First-principles data

Crystal; System; Functional; Remark; Isotropic hyperfine parameter a for ²⁷Al [MHz]; Axial part b of the aluminum-27 hyperfine interaction (A∥ = A_iso + 2b) [MHz]
aluminum nitride; defect pair of Mg replacing Al and a vacant Al site, charge -1, spin 3/2, about Cs symmetry, nucleus: Al with 4 N at 1.86 to 1.89 Å, 5.01 Å from the atom with the most spin, mean of 2 alike; DD-PBE0 on HSE06 geometries; the isotropic part lacks core polarization; -9.12; 0.36